trigonal AlIn2Ga3As6 [P31m], strained +4.5% in shear between [11-20] and [0001] | DFT-HSE06 (remark: doubtful: the step to a band edge, which was taken from another method's bands, may not hold here) | theoretical min. direct gap 0.816 eV
In2CS [R3m], +2% biaxial strain in the (0001) plane, other dimensions held | PET-OMat-S (machine-learned potential) | ΔE vs. the undeformed cell 8.573 meV atom⁻¹ | mean in-plane normal stress in the tension-positive convention 3.036 GPa
C [Fd-3m] | PBEsol+SOC | theoretical energy band gap 4.02 eV [experiment: band gap = 5.5 eV (diamond, 300 K)]
monoclinic CuAl2B6 [C2/m], -3.6% isotropic strain within the (001) plane | PET-OMat-S (machine-learned potential) | average volume per atom 8.3 Å³/atom
tetragonal W5Co3Pt2 [P4/mmm] | DFT-PBE | N(E) within ~0.2 eV of EF 0.673 states/eV per atom
trigonal ordered Sc0.5Al0.5N [P3m1], uniaxial strain ∥ [11-20]: -1.2% | HSEsol | theoretical energy band gap 4.48 eV
trigonal ordered ZnSe0.5Te0.5 [P3m1], uniaxial strain ∥ [0001]: -1.2% | DFT-r2SCAN | harmonic average of the effective mass of holes over crystal directions 0.318 m₀ | ΔE vs. the undeformed cell 1.208 meV atom⁻¹ | σ (uniaxial, tension positive) -1.168 GPa
LaScTa2O8 [Cm] | DFT-PBEsol | electron effective mass 1.52 m₀
alpha-Ta2C, -1% isotropic strain within the (0001) plane | DFT (LDA) | ΔE vs. the undeformed cell 5.179 meV atom⁻¹ | mean in-plane normal stress in the tension-positive convention -6.339 GPa
Ba2Zn3As2O2 [I4/mmm], on the lattice of Sr2Zn3As2O2 | DFT-PBEsol | lowest optical phonon frequency at Γ (imaginary shown as negative) 59.89 1/cm
tetragonal HfO2 | GW (G0W0 from PBE) | theoretical energy band gap 6.02 eV [experiment: HfO2 (phase not stated): band gap = 5.5 eV (approximate)]
In2Cu [Fm-3m] | PET-OMat-S (machine-learned potential) | G_Hill 21.99 GPa | Young's modulus (Voigt–Reuss–Hill average) 58.26 GPa | single-crystal elastic constant C11 84.79 GPa | single-crystal elastic constant C12 40.75 GPa | single-crystal elastic constant C44 21.97 GPa | Poisson's ratio from the Hill-averaged bulk and shear moduli 0.325